formula; symmetry; case; theory; remark; result; experiment
TaN (tantalum nitride); #186; -; PBE; doubtful: it includes the strain energy of another functional's geometry; formation energy -0.95 eV per atom; TaN (hexagonal): formation enthalpy -251 kJ/mol (298 K)
CsPbI3 (cesium lead iodide); #127; in the unit cell of CsSnI3; PBEsol; -; hole mass (harmonic mean over directions) 0.165 m_e; -
ordered PbZr0.5Hf0.5O3; #25; under biaxial strain of +2% in the (001) plane; r2SCAN; -; "energy relative to the unstrained cell 8.840 meV/atom; mean in-plane stress, positive in tension 5.105 GPa"; -
ordered Cd0.25Mg0.75S0.625Se0.375; #156; under biaxial strain of -1.5% in the (0001) plane; PBEsol; -; volume 24.0 Å³ per atom; -
rutile germanium dioxide; #136; -; PBEsol; -; mean electron effective mass 0.23 electron masses; -
Li-Ca-Mg-Sn compound Li4CaMgSn2; #166; -; MACE-MPA-0 (machine-learned potential); -; volume 20.0 Å³ per atom; -
VSnSe4; P3m1; -; LDA; -; "density of states within about 0.2 eV of the Fermi level 0.441 states/eV per atom; spin polarisation near the Fermi level 65.62 %; largest spin moment on one atom 1.179 μB"; -
SrPbO3; Pm-3m; -; MACE-MPA-0 (machine-learned potential); -; bulk modulus 111 GPa; -